Simulation summary

PBE gives Nb substituting for W in Ta2WMoN4 (space group P-6m2) (1 in 4) an average DOS within approximately ±0.4 eV of the Fermi level of 0.315 states/eV per atom.
PBE gives a neutral Si-on-Ti antisite (site 2 of 2) in ZrTi3Si8 (space group C222) (24-atom cell, from the pure elements) a formation enthalpy of 4.19 eV.
rSCAN gives the (0 1 0) surface plane of Ga₄PAsSb₂ (space group Cm, #8) (6.2 Å film) (remark: doubtful: it includes the strain energy of another functional's geometry) a surface formation energy of 0.64 J m-2.
PBE+D3 predicts that a neutral vacancy on the silver sublattice in sodium silver chloride (Na₃Ag₂Cl₅) (space group Immm, #71) (30-atom cell, from the pure elements) (remark: doubtful: it includes the strain energy of another functional's geometry) has a formation enthalpy of 0.93 eV.
PBE+D3(BJ) gives substitutional iodine on the selenium site in WSeTe (space group P-6m2, #187) (1 in 8) an a-axis lattice constant of 3.398 Å, a length of lattice vector c of 13.36 Å, an average distance from the dopant site to its 3 nearest neighbors of 2.790 Å and a change in cell volume per atom of 1.877 %.
HSE06 gives a (110) film of aluminum arsenide (about 14 Å thick, with P for the outermost As) a calculated energy gap of 1.51 eV.
LDA predicts that scandium indium nitride (ScInN₂) (space group C2/m, #12) has a minimum nearest-neighbour distance of 2.210 Å.
PBE predicts that a sheet of 1T-PtS2 (space group P-3m1) (4 layers) has an electron affinity (EA) of 4.83 eV.